Formula  Space group  Theory  Remark  ΔH_mix relative to Al₄CO₄ (Cmc21) and Ga₄CO₄ (Cmc21) [meV per atom]
Al₇GaC₂O₈  #8  HISS  doubtful: it includes the strain energy of another functional's geometry  0.597